Simulation summary

N2 adsorbed on monolayer WS2 (freestanding), intact molecule, surface coverage 0.72 nm^-2 | RPBE-D3//r2SCAN+rVV10 (remark: not checked against measurements) | E_ads (negative for stable adsorption): -0.12 eV
GaAs (F-43m) with Tl on 6.25% of the Ga sites (1.4×10²¹ cm⁻³), periodic array of neutral dopants, at the undoped r2SCAN lattice, no spin-orbit coupling | TASK on r2SCAN geometries (remark: the same calculation in HSE06 missed its lab check) | calculated doped-minus-undoped band gap difference using the host-like band edges: -0.107 eV
amorphous ternary oxide containing gallium and zinc in a mole ratio of 1 to 5, O atom (bonded to 4 Zn; 2.94 Å from the defect) at an O vacancy holding one H (charge +1; as H on metal; the missing O was bonded to 1 Ga and 2 Zn; nearest metals Zn at 1.7 Å, Zn at 1.8 Å, Ga at 2.9 Å, Zn at 3.0 Å and Zn at 3.5 Å) | HSE06 on r2SCAN geometries (remark: such values missed their lab check; a learned potential made the glass) | ¹⁷O quadrupole coupling constant (C_Q): -1.70 MHz
an extra Zr atom in amorphous Ni50Zr50, relaxed from the largest voids, mean over sites | PBEsol on r2SCAN geometries (remark: the same calculation in r2SCAN missed its lab check; a learned potential made the glass; single hops understate the barrier to diffusion) | lowest barrier for a single hop: 1.16 eV
substrate-free Hf0.5Zr0.5O2 film with a thickness of 6 cation layers, cut parallel to the (100) plane of the polar Pca21 crystal, polarization along the c axis, alternating Hf/Zr layers, coverage of 3 H2O per 26 Å² on each surface | HSE06 on r2SCAN+rVV10 geometries (remark: the same calculation in r2SCAN+rVV10 missed its lab check; the bare film is only metastable) | ΔE_ads per H2O vs. the bare slab (exothermic if negative): -0.936 eV
hydroxylated α-Al2O3 (0001) facet with bridge-bonded OH at a surface concentration of 15.3/nm², C atom (in C2H5Ga; bonded to 2 H, C and Ga) of the adsorbed product of the step O-H* + O-GaEt2* → (O)2GaEt* + C2H6 (earlier: GaEt3 binds at O-H and loses Et as C2H6), adsorbed at a surface density of 0.73 × 10¹⁴ per cm² | HSE06 ΔSCF on r2SCAN+rVV10 geometries (remark: not checked against measurements; the product may have lower forms) | ΔBE(C 1s) relative to C bonded to 2 H, C and Ga in gaseous GaEt3: -1.11 eV
intermediate in the gas-phase ligand metathesis MoH(O)2Cl + AlH3 → MoH2(O)2 + AlH2Cl, spin singlet, Mo-Cl retained and Mo-H formed, other reacting bonds absent | ωB97X-D3(BJ) | Al–Cl distance (bond formed in the reaction): 4.95 Å | Al-Cl Mayer bond order (bond formed by the reaction): 0.00
reaction SiCl4* → SiCl3* + Cl* on Si-terminated IrSi(011) (axes b < a < c) precovered with 7.6 Cl per nm², 1.57 nm² of surface per periodic cell | r2SCAN+rVV10//rev-vdW-DF2 (remark: the same calculation in rev-vdW-DF2 missed its lab check on clean surfaces' barriers; the barrier may be too high, as the path starts above the reactants' lowest state; the layer rearranges into a higher form than its reference, and a lower one may exist) | forward activation barrier from the adsorbed reactant: 2.88 eV | E_TS relative to the gas-phase reactant: 2.53 eV | transition-state destabilisation relative to the clean surface, both energies referenced to the gas (positive = less stable): 2.24 eV
InGaZnO4 (amorphous, quench rate = 270 K/ps), Zn atom (bonded to 4 O; 2.99 Å from the defect) at an O vacancy with one H 4.0 Å away (charge -1; as H on metal; the missing O was bonded to 2 In and 1 Ga; the metals nearest to the vacant site are Zn at 1.7 Å, In at 2.0 Å, In at 2.5 Å, Zn at 3.0 Å and Ga at 3.5 Å) | HSE06 on r2SCAN geometries (remark: such values missed their lab check; a learned potential made the glass; it may ionize in a larger cell; metals trap two of the electrons, and in HSE06 such forms are almost never as stable as charge +1) | ⁶⁷Zn quadrupole coupling C_Q (eQV_zz/h): 23.6 MHz
a-SiO2 surface, OH coverage 4.1 nm⁻², reaction O-H* + O-Cu(hfac)* → (O)2Cu* + Hhfac (later ligand exchange; following O-H* + Cu(hfac)2 → O-Cu(hfac)* + Hhfac; the grafted Cu is bonded to one O and one OH of the surface), cell cross-section 1.45 nm² parallel to the surface | HSE06-D3(BJ)//r2SCAN+rVV10 (remark: r2SCAN+rVV10 missed its lab check on barriers; a higher saddle may lie on the way; a lower path may exist; may be largely strain; one patch of a glass that a learned potential made) | forward activation energy: 1.39 eV | E_b,rev referenced to the adsorbed products: 0.37 eV | overall energy barrier including desorption (largest rise from any state to a later one): 1.79 eV
monoclinic ZrO2 (P21/c), Sr on Zr's site next to Ta on Zr's site, charge -2, spin 1/2, about C1 symmetry, nucleus: O with 1 Zr at 1.99 Å, 1 Ta at 2.00 Å and 1 Sr at 2.44 Å, 2.0 Å from the atom with the most spin | HSE06 hybrid DFT (remark: the sign means little, as η is near 1) | ¹⁷O nuclear quadrupole coupling e²Qq/h: -1.90 MHz | nuclear quadrupole coupling asymmetry η: 0.93
V (Im-3m), in tension along [111], other stresses relaxed | DFT (PBEsol) (remark: past the first instability in r2SCAN) | true stress at 27.5% elongation: 30.0 GPa | true stress at 30% elongation: 31.9 GPa | true stress at 32.5% elongation: 33.4 GPa | true stress at 35% elongation: 34.3 GPa | true stress at 37.5% elongation: 34.3 GPa | true stress at 40% elongation: 33.3 GPa
gas-phase abstraction Ru(cod)(CO)3 + CH3 → Ru(cyclo[CH2CH2CHCHCH2CHCHCH])(CO)3 + CH4, cod: 1,5-cyclooctadiene | ωB97X-D3(BJ) | entropy of reaction at 298 K and 1 bar: -0.1 J/(mol K) | zero-point energy correction to the reaction enthalpy: 3.4 kJ mol⁻¹
amorphous In2O3, O atom (of a hydroxyl; neighbours In at 2.10 Å (which has 5 O), In at 2.27 Å (6 O); H at 0.981 Å; 0.98 Å from the defect) at interstitial H (charge +1; as a hydroxyl; nearest metals In at 2.6 Å, In at 2.6 Å, In at 2.6 Å, In at 2.7 Å and In at 2.8 Å), 1 eV broadening, energies calibrated against the measured ZnO peak | r2SCAN with half a core hole (remark: not checked against measurements; a learned potential made the glass) | O K-edge absorption cross section at the 1st of 4 peaks: 0.59 Mb | X-ray absorption cross-section σ at the 2nd of 4 O K-edge peaks: 1.16 Mb | O K-edge XANES intensity at the top of peak 3 of 4 (as a cross section): 1.06 Mb | photoabsorption cross-section σ at O K-edge peak 4 of 4: 0.43 Mb
the aqueous cleavage of the Sn-O bond of Sn(CH3)(OH)2-OSn(OH)2CH3 (a cluster model of a tin-oxo resist) by HF with H3O⁺, 3 further explicit waters, etchant at 1 mol/L, its parts already together, a path on which the metal first binds the new group | LC-ωPBE-D3(BJ)/SMD//B3LYP-D4 (remark: this method missed its lab check; the metal has fewer neighbors than in many solids, so may react far more easily than its film; the metal may hold too few waters; ωB97M-V's barriers on metals are below measured ones; forms with a further bridge, which can be much lower, were left out) | free energy of activation ΔG_act (25 °C, max. rise from reactants or any prior minimum): 36.5 kJ mol⁻¹ | per-bond log10 TST rate (rate in s⁻¹) for 1 M preassociated etchant at T = 25 °C: 6.4
single nickel atom on the (211) face of molybdenum | transition-state theory on r2SCAN+rVV10 (remark: this method missed its lab check on barriers; the program warned about an electronic state; the slab's magnetism may be an artefact; the prefactor is assumed, and may be tenfold off) | exchange frequency per pathway with a surface atom at 25 °C: 3.2e-15 s⁻¹ | exchange frequency per pathway with a surface atom at 100 °C: 8.6e-10 s⁻¹ | exchange frequency per pathway with a surface atom at 250 °C: 0.0013 s⁻¹ | exchange frequency per pathway with a surface atom at 400 °C: 3.6 s⁻¹
HfN (Fm-3m, #225), Ga_{i} migration | optB86b-vdW on r2SCAN geometries (remark: not checked against measurements; a lower path may be missing) | migration energy for three-dimensional diffusion: 3.40 eV | solution energy at the highest saddle point, relative to bulk Ga: 11.91 eV | E_m for the direct interstitial mechanism, solute never residing on a host site: 0.59 eV
baddeleyite-type HfO2, Si_{Hf}-Si_{Hf} associate, most favourable atomic arrangement for each defect charge | HSE06 hybrid DFT (remark: not checked against measurements) | CTL (0/-2) referenced to the valence band edge, cell volume changed hydrostatically by -1.5%: 4.916 eV | CTL (0/-2) referenced to the valence band edge, cell volume changed hydrostatically by +1.5%: 4.764 eV | (0/-2) charge transition level above the VBM at +2% biaxial strain in the (001) plane: 4.706 eV | (0/-2) charge transition level above the VBM at -1% strain under uniaxial stress along [100]: 4.870 eV | (0/-2) charge transition level above the VBM at +1% strain under uniaxial stress along [100]: 4.791 eV
monolayer GaSe-type AlS on a polar monolayer of CuInP2S6, √3×√3 on 1×1 cells, rotated by 30°, the polar layer strained to fit, the polar layer's dipole away from GaSe-type AlS, which lies on its side without the Cu | optB86b-vdW (remark: not checked against measurements; this method probably binds layers somewhat too strongly) | interlayer binding energy: 19.57 meV/Å²
amorphous Zr2Al2O7, reaction Al-O + HCl → Al-Cl + H-O of one molecule with one Al-O bond, at one 2.08 Å bond picked as typical, with the attacked Al bonded to 5 O, and the leaving O to 2 Al and 2 Zr at angles of 91°, 94° and 109° to the bond | r2SCAN+rVV10 (remark: this method missed its lab check on reaction energies; a learned potential made the glass; other bonds change too; the search is unsure in glasses with a metal; the molecule falls apart with no barrier) | energy change on reaction, starting from the free gas and the gas-free glass (negative when favoured): 1.82 eV
In2O3 (Ia-3) with Br on 4.17% of the O sites (1.9×10²¹ cm⁻³), periodic array of neutral dopants, at the undoped r2SCAN lattice, site symmetry 1 | r2SCAN meta-GGA (remark: not checked against measurements) | average bond length around Br: 2.583 Å | smallest interatomic separation between Br and its nearest neighbors (NN): 2.462 Å | largest distance from Br to a nearest neighbor: 2.720 Å | Br displacement from the substitutional site: 0.35 Å | average bond length of the replaced host atom before doping: 2.188 Å
the reaction Mo((CH3)3CN)(N(CH3)2)* → Mo(N(CH3)2)* + (CH3)3CN* on Mo/Si-terminated tetragonal MoSi2(110) | harmonic transition-state theory on RPBE//rev-vdW-DF2 (remark: no saddle, and the path may rise further) | 200 °C forward rate constant, log10(k/s⁻¹): -0.3 | 300 °C forward rate constant, log10(k/s⁻¹): 2.0 | 400 °C forward rate constant, log10(k/s⁻¹): 3.6 | 300 °C reverse rate constant per site at unit coverages, log10(k/s⁻¹): 2.3
TiAl (P4/mmm, #123), isolated [110] nanowire with a diameter of 1.14 nm, made, Miller indices of the 4-atom cell, 18 atoms per periodic unit, composition Al9Ti9 | r2SCAN meta-GGA (remark: this method missed its lab check on elements' work functions; magnetic here, unlike the bulk, perhaps spuriously) | electron work function: 4.04 eV
superlattice built from repeated rutile TiO2/HfO2 (101) bilayers, 1 and 3 cation planes in turn, stress-free, space group Pc, the ideal rutile cell's axes, single domain at 0 K and fixed strain | r2SCAN+rVV10 with PBEsol's Born charges and ε∞ (remark: this method missed its lab check; the cell is polar, so this may be a frozen ferroelectric's response; undoped rutile TiO2 comes out much too soft) | ⟨ε_s⟩: 32.3 | static dielectric constant perpendicular to the layers: 33.1 | static k-value in the a direction: 28.4 | static κ along the b axis: 35.0 | total (ionic + electronic) dielectric constant in the c direction: 33.5